First-principles data

## In2GeCl2Br2 in Immm
r2SCAN+rVV10 results
hole mass (harmonic mean over directions): 0.715 m_e
shear modulus (Hill average): 9.03 GPa
Young's modulus (Hill average): 24.42 GPa
Poisson's ratio (Hill average): 0.352
longitudinal speed of sound in a polycrystal: 3.013 km/s

## tetragonal CuHg2AlS4 in I-42m
DFT-HSE06 results
remark: doubtful
hole mass (harmonic mean over directions): 0.454 m_e

## rhombohedral NaSnAs in R3m
rMS-RPBEl results
remark: doubtful: the cell isn't fully relaxed
hole mass (harmonic mean over directions): 0.446 m_e

## tetragonal Pb6ZnTe7 in I4/mmm
DFT-PBEsol results
hole mass (harmonic mean over directions): 0.182 m_e

## orthorhombic ZrPbO4 in Cmmm
DFT-r2SCAN results
hole mass (harmonic mean over directions): 1.863 m_e

## trigonal RbHgAlF6 in P312
HISS+SOC results
remark: doubtful
hole mass (harmonic mean over directions): 5.174 m_e

## CdB2SiO6 in R-3
mBJ results
hole mass (harmonic mean over directions): 1.924 m_e

## rhombohedral LiNbS3 in R3c
DFT-PBEsol results
hole mass (harmonic mean over directions): 0.633 m_e

## rhombohedral Hf2TiS3Se3 in R3
DFT-PBEsol results
remark: doubtful: the gap is so narrow that the bands may be inverted
hole mass (harmonic mean over directions): 0.225 m_e

## rhombohedral ZnSiN2 (zinc silicon nitride) in R-3m, +2.4% uniaxial strain along [0001]
PBEsol+D3(BJ) results
hole mass (harmonic mean over directions): 0.659 m_e

## trigonal Sr3OS2 in P-3m1
WC results
hole mass (harmonic mean over directions): 0.552 m_e

## rhombohedral Na4ZnAs2 in R-3m
DFT-PBEsol results
hole mass (harmonic mean over directions): 0.662 m_e
shear modulus (Hill average): 10.67 GPa
Young's modulus (Hill average): 27.67 GPa
elastic constant C11: 44.97 GPa
elastic constant C12: 11.11 GPa